[r²SCAN] β-silicon nitride, defect pair of a Si-on-N antisite defect and the N vacancy, charge -2, on the N site with 3 Si at 1.73 to 1.74 Å (remark: such values missed their lab check): initial-state chemical shift of the nitrogen 1s binding energy for one atom 3.6 Å from the centre of the defect, referenced to the perfect lattice = -0.90 eV, initial-state chemical shift of the nitrogen 1s binding energy for one atom 3.7 Å from the centre of the defect, referenced to the perfect lattice = -0.99 eV, initial-state chemical shift of the nitrogen 1s binding energy for one atom 3.8 Å from the centre of the defect, referenced to the perfect lattice = -0.76 eV, initial-state chemical shift of the nitrogen 1s binding energy for one atom 3.9 Å from the centre of the defect, referenced to the perfect lattice = -0.75 eV, initial-state chemical shift of the nitrogen 1s binding energy for one atom 4.1 Å from the centre of the defect, referenced to the perfect lattice = -1.45 eV, initial-state chemical shift of the nitrogen 1s binding energy for one atom 4.4 Å from the centre of the defect, referenced to the perfect lattice = -0.86 eV